Simulation summary

* stannite Cu2HgGeS4, under biaxial strain of +2% in the (100) plane: LDA strain energy 3.958 meV/atom, mean in-plane stress σ_∥ (positive = tensile) 1.664 GPa
* Sb2AsTe (space group C2/m, #12), under +4.5% shear between [010] and [100]: CHGNet 0.3.0 (machine-learned potential) (remark: doubtful) strain energy -15.26 meV/atom, τ_shear -0.052 GPa
* SrIr2Si2 (space group I4/mmm, #139), uniaxial [100] strain of +1.5%: PET-OMAD-S (machine-learned potential) strain energy 2.568 meV/atom, uniaxial stress (tension positive) 3.076 GPa
* Cd6S2Se3Te (space group Cm, #8), under biaxial strain of -1.6% in the (001) plane: PBEsol strain energy 2.773 meV/atom, mean in-plane stress σ_∥ (positive = tensile) -0.978 GPa
* TaWCo6 (space group Pmm2, #25), under biaxial strain of -2% in the (001) plane: EAM (force field) strain energy 8.523 meV/atom, mean in-plane stress σ_∥ (positive = tensile) -5.685 GPa
* ordered Cu2NiSi0.5Ge0.5O5 (space group Cm, #8), +2.25% axial strain along [001] at fixed cross-section: PBEsol (remark: doubtful) strain energy 4.448 meV/atom, uniaxial stress (tension positive) 5.401 GPa
* ordered CdS0.2Se0.2Te0.6 (space group Cm, #8), under biaxial strain of +4.5% in the (001) plane: HSE06 (remark: doubtful: two programs disagree under PBEsol) strain energy 17.17 meV/atom
* Zr2NiSbP (space group P63/mmc), +3.6% biaxial strain in the (0001) plane, other dimensions held: MACE-MPA-0 (machine-learned potential) strain energy 42.07 meV/atom, mean in-plane stress σ_∥ (positive = tensile) 9.207 GPa
* Rb4SiO4 (space group P-1), -2% uniaxial strain along [100]: r2SCAN strain energy 0.805 meV/atom, uniaxial stress (tension positive) -0.611 GPa
* Ba5V5O14 (space group P-3m1, #164), under biaxial strain of +1.5% in the (0001) plane: PBEsol (remark: doubtful) strain energy 3.758 meV/atom, mean in-plane stress σ_∥ (positive = tensile) 2.954 GPa
* ordered Rb1.5K0.5CuSb (space group Pm, #6), uniaxial [100] strain of -1.2%: PET-OMAD-S (machine-learned potential) strain energy 0.248 meV/atom, uniaxial stress (tension positive) -0.186 GPa
* HfTiCoIn (space group P4mm, #99), uniaxial [110] strain of +1%: SevenNet-l3i5 (machine-learned potential) strain energy 0.426 meV/atom, uniaxial stress (tension positive) 0.771 GPa
* CeCoSb2 (space group P4/nmm, #129), under biaxial strain of -1.6% in the (110) plane: PET-OMat-S (machine-learned potential) strain energy 6.080 meV/atom, mean in-plane stress σ_∥ (positive = tensile) -2.733 GPa
* ZrSeS (space group P-4m2, #115), uniaxial [100] strain of +0.5%: PBEsol strain energy 0.111 meV/atom, uniaxial stress (tension positive) 0.339 GPa
* Ta2V3W (space group R-3m, #166), under biaxial strain of -1% in the (11-20) plane: PBEsol strain energy 3.489 meV/atom, mean in-plane stress σ_∥ (positive = tensile) -3.631 GPa
* AlAgF6 (space group R-3), -1% uniaxial strain along [0001]: PBEsol strain energy 0.315 meV/atom, uniaxial stress (tension positive) -0.613 GPa
* 1T-HfSe2 (space group P-3m1, #164), uniaxial [1-100] strain of +4.5%: MACE-MPA-0+D3(BJ) (machine-learned potential) strain energy 15.43 meV/atom, uniaxial stress (tension positive) 4.507 GPa
* ordered Cs2Tl2Te2Se0.5S0.5 (space group P-1, #2), under biaxial strain of -1.5% in the (001) plane: PBEsol strain energy 1.262 meV/atom, mean in-plane stress σ_∥ (positive = tensile) -0.313 GPa
* Pb4SnS3Se2 (space group I4/mmm, #139), uniaxial [110] strain of +1%: N12 strain energy 0.886 meV/atom, uniaxial stress (tension positive) 1.164 GPa
* Hg2GeTe4 (space group I-4), -1% biaxial strain in the (100) plane: PBEsol strain energy 0.818 meV/atom, mean in-plane stress σ_∥ (positive = tensile) -0.398 GPa
* LaYNi2Ge4 (space group Amm2, #38), under biaxial strain of -0.75% in the (001) plane: PET-OMAD-S (machine-learned potential) strain energy 0.834 meV/atom, mean in-plane stress σ_∥ (positive = tensile) -0.967 GPa
* Ru4NiCu3Al8 (space group Amm2, #38), under biaxial strain of +1% in the (010) plane: PET-OMat-S (machine-learned potential) strain energy 1.945 meV/atom, mean in-plane stress σ_∥ (positive = tensile) 2.325 GPa
* Mn2FeCoC4 (space group I-4), -1.2% uniaxial strain along [001]: HSE06 (remark: doubtful) strain energy 0.479 meV/atom, uniaxial stress (tension positive) -1.286 GPa
* Pb7Se3Te4 (space group R-3m), -0.8% uniaxial strain along [0001]: r2SCAN strain energy 0.305 meV/atom, uniaxial stress (tension positive) -0.350 GPa